With r2SCAN, we obtain for the C–K complex (C_Si–K_i) in α-quartz silica (space group P3_221) (global-minimum configuration found for each charge state) (remark: depends on the cell's size; not checked against measurements) a ∂(ε(+1/0) − E_VBM)/∂P of 205 meV/GPa and a d[EC − ε(+1/0)]/dP of -112 meV/GPa.